crystal; symmetry; functional; remark; formation energy per atom [eV per atom]
P1 Pd1 Ru1; #129; optB86b-vdW; doubtful: it includes the strain energy of another functional's geometry; -0.43